Computed values

crystal	space group	theory	result
Mg6PtO8	Pmmm	r²SCAN	net magnetic moment μ 0.0 μ_B/atom
CdSnSeBr2	Cmcm	HSE06	computed band gap Eg 2.8 eV
NaCrH4	R3	r²SCAN	net magnetic moment μ 0.0 μ_B/atom
NaF·3H2O	Cm	r2SCAN+rVV10	crystal density 1.82 g/cm3; atomization energy per atom 3.62 eV atom⁻¹